First-principles data

According to PBE0-D3(BJ)//ωB97X-D3(BJ), the gas-phase dissociative electron attachment e⁻ + HfClBr3 → HfBr3⁻ + Cl (remark: not checked against measurements) has a thermochemical threshold energy at 0 K of 3.94 eV.
According to detailed balance with unit sticking on optB88-vdW//rev-vdW-DF2, Al(CH3)Cl2 adsorbed on Al-terminated γ-TiAl(110) (remark: the same calculation in rev-vdW-DF2 missed its lab check on binding energies) has a log10 of the desorption rate constant in s⁻¹ (200 °C) of -0.6, a log10 of the desorption rate constant in s⁻¹ (300 °C) of 2.5 and a log10 of the desorption rate constant in s⁻¹ (400 °C) of 4.6.
At the r²SCAN+rVV10 level, H2O2 adsorbed on hydroxylated monoclinic HfO2(-111), with 2.3 terminal OH and 2.3 bridging OH per nm² (coverage 0.76 per nm², intact) shows a deformation energy of the surface of 0.25 eV, a deformation energy of the adsorbate of 0.10 eV, an interaction energy of the deformed adsorbate and surface of -1.94 eV, a nonlocal dispersion term of the adsorption energy of -0.21 eV, a zero-point energy change on adsorption of 0.07 eV and a highest harmonic wavenumber of the adsorbate of 3512 cm-1.
At the r²SCAN+rVV10 level, isopropoxodimethylaluminium adsorbed on a full inhibitor layer of aniline (bound by aniline → C6H6N* + ½ H2; 2.0 per nm²) on pristine W(110) (simulation cell cross-section 1.48 nm²) (remark: not checked against measurements) shows a molecular adsorption energy (negative if bound) of -1.76 eV.
According to r²SCAN + T-matrix and Boltzmann transport, Sn replacing Si (SnSi) in beta-Si3N4 (defect charge q = 0, orientation-averaged) (remark: this method missed its lab check; may not be converged in the phonon mesh; this method makes the pure crystal's conductivity far too high; a defect's relative effect may be much too large) has a threshold defect concentration (lowering the lattice thermal conductivity at 300 K by 10%) of 2.1e+18 cm⁻³ and a threshold defect concentration (lowering the lattice thermal conductivity at 300 K by 50%) of 3.7e+19 cm⁻³.
At the r²SCAN with HSE06 band edges level, interstitial P (P_i) in tetragonal perovskite PbTiO3 (remark: a lower state may be missing; an unsure finite-size correction; a charge may not be stable) shows a zero phonon line (electron capture at charge +4) of 1.70 eV, a relaxation energy (electron capture at charge +4) of 0.88 eV, a mean phonon energy (electron capture at charge +4) of 73 meV, a lower bound on the Huang Rhys factor (electron capture at charge +4) of 12.1, a classical barrier to nonradiative capture (electron capture at charge +4) of 0.19 eV and an emission width at 300 K (electron capture at charge +4) of 0.63 eV.
At the harmonic transition-state theory on optB88-vdW//rev-vdW-DF2 level, splitting of C2H5* into co-products CH3* and CH2* on the (111) face of platinum (remark: the same calculation in rev-vdW-DF2 missed its lab check on barriers) shows a log10 of the forward rate constant in s⁻¹ (200 °C) of -4.7, a log10 of the forward rate constant in s⁻¹ (300 °C) of -1.6, a log10 of the forward rate constant in s⁻¹ (400 °C) of 0.6 and a log10 of the backward rate constant in s⁻¹ (300 °C, per site at unit coverages) of 0.0.
According to detailed balance with unit sticking on r²SCAN+rVV10//rev-vdW-DF2, adsorbed O3 on Ir(211) (remark: the same calculation in rev-vdW-DF2 missed its lab check on binding energies; a stray imaginary mode, so a lower structure may lie near; some starts fell apart, so it may be short-lived) has a log10 of the desorption rate constant in s⁻¹ (200 °C) of -25.8, a log10 of the desorption rate constant in s⁻¹ (300 °C) of -18.6 and a log10 of the desorption rate constant in s⁻¹ (400 °C) of -13.6.
At the harmonic transition-state theory on rev-vdW-DF2 level, the SiH2Cl_ads → SiH2_ads + Cl_ads step on the Ru/Si-terminated surface of CsCl-type RuSi(110) (remark: this method missed its lab check on barriers) shows a log10 of the forward rate constant in s⁻¹ (200 °C) of 5.0, a log10 of the forward rate constant in s⁻¹ (300 °C) of 6.4, a log10 of the forward rate constant in s⁻¹ (400 °C) of 7.4 and a log10 of the backward rate constant in s⁻¹ (300 °C, per site at unit coverages) of 11.5.
At the HSE06 on r²SCAN geometries level, an O atom (bonded to 3 In and 1 Ga; 2.65 Å from the defect) at an O vacancy holding one H (charge -1; as H on metal; the missing O was bonded to 3 In and 1 Ga; nearest metals Ga at 1.7 Å, In at 1.8 Å, In at 2.5 Å, Ga at 3.6 Å and Ga at 3.7 Å) in amorphous In-Ga mixed oxide with a molar In-to-Ga ratio of 1:1 (remark: such values missed their lab check; a learned potential made the glass; metals trap two of the electrons, and in HSE06 such forms are almost never as stable as charge +1) shows a quadrupole coupling C_Q of ¹⁷O of -2.06 MHz.
At the ωB97M(2)//PBE0-D3(BJ) level, the gas-phase reaction BCpCl2 → BCpCl + Cl (remark: not checked against measurements) shows a bond dissociation enthalpy at 298 K of 493.0 kJ/mol.
According to HSE06 on r²SCAN+rVV10 geometries, a free-standing (100) film of 8 cation layers cut from tetragonal (P42/nmc) Hf0.5Zr0.5O2 (indexed on a 3.6 × 3.6 × 5.2 Å cell, Hf and Zr in alternate planes, at -1.5% biaxial strain, bare) (remark: not checked against measurements; the film left that phase as it relaxed, and what it became depends on the search; the k-mesh can miss a band edge) has an ionisation energy (mean of both faces) of 6.54 eV, an electron affinity (mean of both faces) of 1.55 eV and a theoretical band gap (counting any surface states) of 4.99 eV.
At the RPBE on r²SCAN+rVV10 geometries level, a short-circuited TiB2(0001)/GaN(0001)/TiB2(0001) capacitor with a wurtzite film and B-terminated electrodes (single-domain film of 8 cation layers, abrupt interfaces, AlB2-type TiB2 coherently strained to the film) (remark: the same calculation in r2SCAN+rVV10 missed its lab check; the electrode is strained by up to 5.2%; carriers spilled into the film in r2SCAN+rVV10, so barriers and fields reflect a pinned band edge, not the interface; includes any change in the interface's bonding) shows a change in the electron barrier on polarization switching (pointing away from the electrode minus toward it) of -1.36 eV.
According to r²SCAN+rVV10, the reaction O-AlMe(OiPr)* + NH3 → O-Al(NH2)(OiPr)* + CH4 (co-reactant's ligand exchange; following O-H* + AlMe2(OiPr) → O-AlMe(OiPr)* + CH4; the grafted Al is bonded to one O and one OH of the surface) on α-cristobalite SiO2(101) with 4.9 Q3 silanols (single Si-OH) per nm² (periodic surface cell, 1.63 nm²) has a H-C distance at the transition state (a bond that the reaction forms) of 1.41 Å, a Al-N distance at the transition state (a bond that the reaction forms) of 1.87 Å, a N-H distance at the transition state (a bond that the reaction breaks) of 1.38 Å, a Al-C distance at the transition state (a bond that the reaction breaks) of 2.13 Å and a lower bound on the transition state's imaginary frequency of 1324 cm-1.
According to rev-vdW-DF2, adsorbed CFC(O)O on Ru(0001) (remark: this method missed its lab check) has a formation energy (against H2O(g), CH4(g), HF(g) and H2(g)) of 3.50 eV.
At the r2SCAN level, an O atom (bonded to 2 In and 2 Ga; 2.95 Å from the defect) at an O vacancy holding one H (charge +1; as H on metal; the missing O was bonded to 3 In; nearest metals In at 1.9 Å, In at 2.1 Å, In at 2.1 Å, Zn at 3.2 Å and Zn at 3.4 Å) in low-density non-crystalline InGaZnO4 (mass density 4.75 g/cm³) (remark: such values missed their lab check; a learned potential made the glass) shows a quadrupole coupling C_Q of ¹⁷O of 1.91 MHz and a field-gradient asymmetry η of 0.88.